Simulation summary

| Compound | Space group | System | expt. | Theory | Remark | Result |
|---|---|---|---|---|---|---|
| low-density amorphous structure of InGaZnO₄ at 4.75 grams per cubic centimetre | - | Zn atom (neighbours O at 1.88, 1.97 and 1.98 Å; H at 1.74 Å; nearest metal In at 2.99 Å; 1.74 Å from the defect) at an O vacancy holding one H (charge +1; as H on metal; the missing O was bonded to 1 In, 1 Ga and 1 Zn; nearest metals In at 2.0 Å, Zn at 2.0 Å, Ga at 3.4 Å, In at 3.6 Å and Zn at 4.1 Å) | - | r2SCAN ΔSCF | not checked against measurements; a learned potential made the glass; without the cell's charged background, about 0.2 eV higher per unit of positive charge | Zn 2p binding energy relative to the average for zinc in the defect-free film 0.22 eV |
| metallic silver | Fm3̄m, No. 225 | free-standing (111) nanofilm (thickness 0.24 nm), 1 atomic layer, 300 K, current along [1-21] | - | PBEsol on rescaled r2SCAN geometries | not checked against measurements | width-normalised Sharvin conductance GSh/W 2.92 G₀/nm; ballistic conductance per unit area 0.966 ×10¹⁵ S/m²; ballistic G/A as a fraction of the bulk value 1.09; σ/σ_bulk in the constant relaxation time approximation with τ = τ_bulk 1.17 |
| isolated neutral Cu–Ba diatomic system | - | lowest electronic state found, head-on collision, by centre-of-mass energy | - | scalar-relativistic PBE0 | not checked against measurements | apsis of the collision at 1000 eV 0.642 Å; apsis of the collision at 3000 eV 0.4591 Å |
| CHC(O)O adsorbed on Ir(211) | - | - | - | rev-vdW-DF2 | - | smallest bond length between C of the adsorbate and Ir of the surface 2.05 Å; smallest bond length between O of the adsorbate and Ir of the surface 2.09 Å; d_C–H of the adsorbed species 1.10 Å; C-C bond length of the adsorbed species 1.49 Å; maximum C–O bond distance in the adsorbate 1.30 Å |
| gas-phase reaction Mo(CO)5 + B(OH)(OSiH3)2 → MoH(OB(OSiH3)2)(CO)5 | - | second reactant: a molecular model of boron's hydroxyl; surface modeled: silica | - | transition-state theory with Eckart tunneling on PW6B95-D3(BJ)//ωB97X-D3(BJ) | not checked against measurements | base-10 logarithm of the limiting high-pressure rate constant k∞ in cm³ molecule⁻¹ s⁻¹ at 100 °C -27.3; base-10 logarithm of the limiting high-pressure rate constant k∞ in cm³ molecule⁻¹ s⁻¹ at 200 °C -24.8; base-10 logarithm of the limiting high-pressure rate constant k∞ in cm³ molecule⁻¹ s⁻¹ at 300 °C -23.2; base-10 logarithm of the limiting high-pressure rate constant k∞ in cm³ molecule⁻¹ s⁻¹ at 400 °C -22.0 |
| a-InGaZnO (In:Ga:Zn = 1:1:2) | - | In atom (bonded to 6 O; 2.62 Å from the defect) at interstitial H (charge -1; as a hydroxyl; nearest metals Zn at 2.5 Å, In at 2.6 Å, Zn at 2.6 Å, Zn at 2.9 Å and Zn at 3.0 Å) | - | r²SCAN | such values missed their lab check, which had only other elements; a learned potential made the glass; it may ionize in a larger cell; metals trap two of the electrons, and in HSE06 such forms are almost never as stable as charge +1; includes a lasting rearrangement of the glass | indium-115 quadrupolar coupling C_Q -62 MHz; quadrupolar asymmetry parameter ηQ 0.69 |
| the aqueous reaction HF + SiF(OH)2(CH2SiH3) → SiH3(CH3) + SiF2(OH)2 | - | undissociated molecules at 1 mol/L in pure water, no explicit solvent | - | r2SCAN-D4/SMD//B3LYP-D4 | checked against only a few measurements; the continuum hydrates HF too weakly | reaction free energy at 25 °C -127.0 kJ/mol |
| alpha-aluminium oxide | R3̄c, No. 167 | Y_Al–Hᵢ complex, charge +1, C1 symmetry, local vibrational mode: the 3rd highest of 3, a bend or wag of H across its bond to O | - | r²SCAN | its lab check passed, but had no case like this; may lie within the host's longitudinal optical band | harmonic wavenumber ν̃ 912 1/cm |
| splitting of the silicon–nitrogen bond of Si(NH₂)₂-NH in the Si(NH₂)₂NH(SiH₂NH) ring, a molecular model of silicon nitride, on reaction with HF₂⁻ in water | - | 3 further explicit waters, etchant at 1 mol/L, associative path | - | LC-ωPBE-D3(BJ)/SMD//B3LYP-D4 | this method missed its lab check; the change with temperature is unreliable; ωB97M-V's Si-N barriers are far below those from measured etch rates | log₁₀(k_TST/s⁻¹) per bond (80 °C, [etchant] = 1 M) 5.7 |
| cyclo[C(CH2CH3)CH2CHCHCHCH] adsorbed on Mo(110) | - | - | - | rev-vdW-DF2 | - | net Bader charge of the adsorbate -0.97 e; work function change upon adsorption at one adsorbate per 1.12 nm² -1.07 eV; wavenumber of the stiffest harmonic adsorbate mode 3061 1/cm |
| the aqueous cleavage of the Si-C bond of Si(OH)3-CH2OH (a cluster model of a low-k film, as made or after a plasma) by HF | - | 3 further explicit waters, etchant at 1 mol/L, associative path | - | ωB97M-V/SMD//B3LYP-D4 | this method missed its lab check | reactant complex (RC) electronic energy relative to infinitely separated reactants -39.1 kJ/mol; electronic energy change from the isolated reactants to the first TS (silicon–fluorine bond formation and 3 hydrogen transfers) 5.4 kJ/mol; electronic energy ΔE of the addition intermediate referenced to the free reactants -53.2 kJ/mol; Eel(TS2, Si–C breaking and 4 H transfers) − Eel(separated reactants) 94.4 kJ/mol; E_elec(PC) rel. to isolated reactants -177.6 kJ/mol |
| hydroxylated monoclinic HfO₂ (1̄11) facet with 2.3 terminal OH and 2.3 μ-OH groups per nm² | - | O atom (in C9H17HfN2O3; bonded to O and C; one of 2 alike) of the adsorbed product of the step O-Hf(C5H5)(NMe2)2* + O3 → O-Hf(NMe2)2(C5H5O3)* (earlier: HfCp(NMe2)3 binds at O-H and loses NMe2 as HNMe2), coverage 0.76 per nm² | - | r2SCAN ΔSCF on r2SCAN+rVV10 geometries | its lab check passed, but had no case like this; the product may have lower forms | O 1s initial-state shift vs. the substrate line 2.19 eV |
| clean RuAl(110) slab | - | surface Ru atom (bonded to 6 Al and 4 Ru, and to Si of the adsorbate; 0.1 Å below the adsorbate-free surface's top heavy atom) beside intact adsorbed SiF4, coverage 1.00 per nm² | - | RPBE ΔSCF on r2SCAN+rVV10 geometries | its lab check passed, but had no case like this; partly dissociated, with a bond stretched by over 18%; its calibration, in a metal, may not carry over; at best metastable, as a reacted form is lower | Ru 3d5/2 core-electron binding energy (CEBE) from EF on a scale anchored to one measured line 278.79 eV |
| isolated neutral N–Ag diatomic system | - | lowest electronic state found, relative to the separate atoms | - | scalar-relativistic r2SCAN | not checked against measurements | interatomic potential energy U(r) at r = 1 Å 43.71 eV; interatomic potential energy U(r) at r = 1.1 Å 26.55 eV; interatomic potential energy U(r) at r = 1.2 Å 15.80 eV; interatomic potential energy U(r) at r = 1.3 Å 9.016 eV; interatomic potential energy U(r) at r = 1.4 Å 4.743 eV; interatomic potential energy U(r) at r = 1.5 Å 2.084 eV |
| isolated neutral Cu–Sb diatomic system | - | lowest electronic state found, relative to the separate atoms | - | scalar-relativistic r2SCAN | not checked against measurements | interatomic potential energy U(r) at r = 0.7 Å 681.8 eV; interatomic potential energy U(r) at r = 0.8 Å 418.2 eV; interatomic potential energy U(r) at r = 0.9 Å 261.6 eV; interatomic potential energy U(r) at r = 1 Å 161.8 eV; interatomic potential energy U(r) at r = 1.1 Å 99.69 eV; interatomic potential energy U(r) at r = 1.2 Å 62.04 eV |
| zinc blende cadmium(II) sulfide | - | In_Cd | CdS (P63mc): defect level below the conduction band = 33.8 meV (for In, donor), defect level below the conduction band = 0.0338 eV (for In, donor, Cd site) | DD-RSH-CAM + a hydrogenic model with r2SCAN's band mass | this method missed its lab check | charge-state transition level (0/+1) referenced to the VBM 2.65 eV; charge-state transition level (0/+1) under the CBM 0.03 eV |